TiTaAlC in P-6m2, N substituting for C, 1 in 8
functional: DFT (PBEsol)
density of states within about 0.4 eV of the Fermi level: 0.353 states/eV per atom

Ru₃Al₂B₂ in Cmmm
functional: HSE06 hybrid DFT
density of states within about 0.4 eV of the Fermi level: 0.231 states/eV per atom

Cu₃SbS₄ in Pmn2₁, In_Cu (site 2 of 2), site fraction 1/12
functional: DFT (PBEsol)
remark: doubtful: the average over energy may be far from the value at the Fermi level itself, and can even change the other way
density of states within about 0.4 eV of the Fermi level: 0.373 states/eV per atom

La₂Y₂Zn₃Ga in R3m
functional: DFT-LDA
density of states within about 0.4 eV of the Fermi level: 0.912 states/eV per atom

AuAg2In in P-3m1
functional: HSE06 hybrid DFT
remark: doubtful
density of states within about 0.4 eV of the Fermi level: 0.233 states/eV per atom

Ga₇Al₃ in P1̄, neutral V_Ga (site 2 of 4), 30 atoms/cell
functional: mBEEF
density of states within about 0.4 eV of the Fermi level: 0.384 states/eV per atom

Au₃Zn₁₃ in Amm2
functional: r2SCAN meta-GGA
density of states within about 0.4 eV of the Fermi level: 0.293 states/eV per atom

Sc₂HfPt₉ in P4/mmm, neutral V_Pt (site 4 of 4), 24 atoms/cell
functional: SCAN
density of states within about 0.4 eV of the Fermi level: 0.458 states/eV per atom

Y₃RhGe₃ in P1̄, neutral V_Ge (next to 1 Ge, 1 Rh and 7 Y), 28 atoms/cell
functional: r²SCAN+rVV10+SOC
density of states within about 0.4 eV of the Fermi level: 0.591 states/eV per atom

HfGa₂ in Cmmm
functional: SCAN+rVV10
density of states within about 0.4 eV of the Fermi level: 0.324 states/eV per atom

TiAu₄ in C2/m, Ga_Au, site fraction 1/24
functional: r²SCAN+rVV10
density of states within about 0.4 eV of the Fermi level: 0.673 states/eV per atom

Zr₄NiSi₄ in C2/m
functional: r²SCAN+SOC
remark: doubtful: the average over energy may be far from the value at the Fermi level itself, and can even change the other way
density of states within about 0.4 eV of the Fermi level: 0.447 states/eV per atom

bcc Cr
functional: r²SCAN-L
density of states within about 0.4 eV of the Fermi level: 0.781 states/eV per atom

Ir₄Cu in I4/m, Au_Cu, site fraction 1/8
functional: vdW-DF3-opt1
density of states within about 0.4 eV of the Fermi level: 0.962 states/eV per atom

PtV₂Te₆, free-standing 2D crystal
functional: r2SCAN meta-GGA
density of states within about 0.4 eV of the Fermi level: 0.466 states/eV per atom
spin polarisation near the Fermi level: 44.18 %
largest spin moment on one atom: 1.711 μB

Ba2Au6Ge3 in P31m, neutral Ge vacancy, 33-atom cell
functional: HSE06 hybrid DFT
density of states within about 0.4 eV of the Fermi level: 0.299 states/eV per atom

L12 NbRu₃, Cr_Ru, site fraction 1/24
functional: DFT (PBEsol)
density of states within about 0.4 eV of the Fermi level: 1.111 states/eV per atom
spin polarisation near the Fermi level: 0.62 %
largest spin moment on one atom: 1.591 μB

InN in I4/mmm, neutral N vacancy, under -2.4% of biaxial strain in the (001) plane, 32-atom cell
functional: LAK
density of states within about 0.4 eV of the Fermi level: 0.161 states/eV per atom

Pd₃PtCd₂ in P4/mmm
functional: DFT (PBEsol)
density of states within about 0.4 eV of the Fermi level: 0.765 states/eV per atom
shear modulus (Hill average): 56.74 GPa
Young's modulus (Hill average): 152.9 GPa
elastic constant C11: 231.6 GPa
elastic constant C12: 110.2 GPa
elastic constant C13: 153.4 GPa

Zr₃W₃N₄ in C2, neutral Zr_W (site 2 of 2), 30 atoms/cell
functional: DFT-LDA
density of states within about 0.4 eV of the Fermi level: 0.405 states/eV per atom

TaMo₃Ru₁₀Co₂ in I4/mmm
functional: DFT (PBEsol)
density of states within about 0.4 eV of the Fermi level: 0.984 states/eV per atom
energy of mixing from Ta2Ru5Co and Mo2Ru5Co in the P4/mmm structure: -4.202 meV/atom

Pt₂NiAgCu₈ in P2/m, neutral Ni_Pt, 24 atoms/cell
functional: DFT (PBEsol)
density of states within about 0.4 eV of the Fermi level: 0.652 states/eV per atom

Ti3Co2Li3 in P-62m
functional: r2SCAN meta-GGA
density of states within about 0.4 eV of the Fermi level: 0.706 states/eV per atom

Ba₃Mg₄Zn₄ in I4̄2m, neutral Mg_Zn, 33 atoms/cell
functional: HSE12s
density of states within about 0.4 eV of the Fermi level: 0.713 states/eV per atom

AuCu5 in Cmmm
functional: mTASK
density of states within about 0.4 eV of the Fermi level: 0.256 states/eV per atom

BaAu3Si in C2/m, Hf substituting for Ba, 1 in 6
functional: DFT (PBEsol)
density of states within about 0.4 eV of the Fermi level: 0.386 states/eV per atom

Au₃Cu₅Sn₈ in P3̄m1, neutral Au_Sn (site 4 of 4), 48 atoms/cell
functional: DFT (PBEsol)
density of states within about 0.4 eV of the Fermi level: 0.342 states/eV per atom

ZrTi₂N in Cmmm, neutral V_Zr, 36 atoms/cell
functional: HSE06 hybrid DFT
density of states within about 0.4 eV of the Fermi level: 0.447 states/eV per atom

Sc₉HfAl₂ in P4/mmm
functional: r²SCAN-L
density of states within about 0.4 eV of the Fermi level: 1.325 states/eV per atom

Ru3Ir in P63/mmc, Fe substituting for Ru, 1 in 18
functional: HSE06 hybrid DFT
density of states within about 0.4 eV of the Fermi level: 0.634 states/eV per atom
spin polarisation near the Fermi level: 1.51 %
net spin moment of the cell: 3.153 μB
largest spin moment on one atom: 3.553 μB

Mg2YAu2 in I4/mmm, Ag substituting for Au, 1 in 10
functional: r2SCAN meta-GGA
density of states within about 0.4 eV of the Fermi level: 0.507 states/eV per atom

GaAlNAs in P2221, neutral Ga vacancy, 32-atom cell
functional: r²SCAN+D3(BJ)-ATM
density of states within about 0.4 eV of the Fermi level: 0.163 states/eV per atom